Q: What does WC give for an Al3SbAs2(11-20) slab (space group P3m1, trigonal) (4.2 Å film)?
A: The calculated smallest direct gap is 1.926 eV.

Q: What does PBE+D3(BJ) give for an atomically thin sheet of Ga4Te2SeS (space group Cm, monoclinic) (1 layer)?
A: The calculated smallest direct gap is 1.550 eV.

Q: What does HSE06@PBE give for a GaAl2P3(010) slab (space group Imm2, orthorhombic) (17.4 Å film)?
A: The calculated smallest direct gap is 2.426 eV.

Q: What does HSE06@PBE give for a Ga2AlP3(11-20) slab (space group P3m1, trigonal) (5.8 Å film)?
A: The calculated smallest direct gap is 1.333 eV.